Simulation summary

PBE+D3(BJ) predicts that Hf1 Pt1 Se3 Te1 in P3m1, trigonal ((0001) plane strained biaxially by +1%) has a mean density of states in a window of roughly ±0.2 eV centred on EF of 0.200 states/eV per atom, a strain energy of 2.002 meV per atom and an average of the two in-plane principal stresses (tension taken as positive) of 1.369 GPa. r²SCAN+rVV10 gives Se3 W1 in P4/nmm, tetragonal (remark: doubtful) a mean density of states in a window of roughly ±0.2 eV centred on EF of 0.300 states/eV per atom. PBE predicts that Mn2ZnAl in P4/mmm (+0.8% uniaxial strain along [001]) has a mean density of states in a window of roughly ±0.2 eV centred on EF of 0.682 states/eV per atom, an average band velocity magnitude at EF of 3.755 10⁵ m/s, a spin polarisation in the vicinity of the Fermi level of -46.55 % and a largest local magnetic moment (spin contribution) of 2.553 Bohr magnetons. PBE gives AlSb in I-4m2 a mean density of states in a window of roughly ±0.2 eV centred on EF of 0.390 states/eV per atom and an average band velocity magnitude at EF of 11.36 10⁵ m/s. PBE gives B2 ScRu in Pm-3m (+3% uniaxial strain along [110]) a mean density of states in a window of roughly ±0.2 eV centred on EF of 0.948 states/eV per atom, an average band velocity magnitude at EF of 5.019 10⁵ m/s, a strain energy of 6.100 meV per atom and an applied uniaxial stress (σ > 0 for tension) of 3.810 GPa. optB86b-vdW predicts that a two-dimensional crystal of Te2 W1 has a mean density of states in a window of roughly ±0.2 eV centred on EF of 0.167 states/eV per atom. PBEsol predicts that Fe1 Si1 in P6/mmm, hexagonal has a mean density of states in a window of roughly ±0.2 eV centred on EF of 0.730 states/eV per atom, a spin polarisation in the vicinity of the Fermi level of -61.59 % and a largest local magnetic moment (spin contribution) of 1.198 Bohr magnetons. PBE predicts that C2 Ge2 Pb1 Si3 in Cm, monoclinic has a mean density of states in a window of roughly ±0.2 eV centred on EF of 0.253 states/eV per atom. RPBE gives C4 Hf1 Ta3 in Pm-3m, cubic ((111) plane strained biaxially by +1%) a mean density of states in a window of roughly ±0.2 eV centred on EF of 0.293 states/eV per atom, a strain energy of 4.034 meV per atom and an average of the two in-plane principal stresses (tension taken as positive) of 5.590 GPa. PBEsol predicts that In2 N1 P1 in P3m1, trigonal (-0.8% [1-100] uniaxial strain) has a mean density of states in a window of roughly ±0.2 eV centred on EF of 0.126 states/eV per atom, a strain energy of 0.352 meV per atom and an applied uniaxial stress (σ > 0 for tension) of -0.641 GPa. PBEsol predicts that a two-dimensional crystal of Re1 S10 Ta4 has a mean density of states in a window of roughly ±0.2 eV centred on EF of 0.478 states/eV per atom. RPBE predicts that VPtS4 in P2/m has a mean density of states in a window of roughly ±0.2 eV centred on EF of 0.413 states/eV per atom, a spin polarisation in the vicinity of the Fermi level of 78.58 % and a largest local magnetic moment (spin contribution) of 1.135 Bohr magnetons. PBEsol predicts that Cu2NiSn in Pm (+1% uniaxial strain along [100], other dimensions held) has a mean density of states in a window of roughly ±0.2 eV centred on EF of 0.449 states/eV per atom, a strain energy of 0.665 meV per atom and an applied uniaxial stress (σ > 0 for tension) of 1.852 GPa. PBEsol predicts that Ag2 In1 La1 in Fm-3m, cubic has a mean density of states in a window of roughly ±0.2 eV centred on EF of 0.409 states/eV per atom and an average band velocity magnitude at EF of 6.224 10⁵ m/s. PBE predicts that Ge1 Pt1 Si1 Ti1 in Pmn21, orthorhombic (+3% [100] uniaxial strain) (remark: doubtful: the average over energy may be far from the value at the Fermi level itself, and can even change the other way) has a mean density of states in a window of roughly ±0.2 eV centred on EF of 0.397 states/eV per atom. PBE+rVV10L gives hexagonal NiSe in P63/mmc, hexagonal (under biaxial strain of +2% in the (0001) plane, other dimensions fixed) a mean density of states in a window of roughly ±0.2 eV centred on EF of 0.683 states/eV per atom.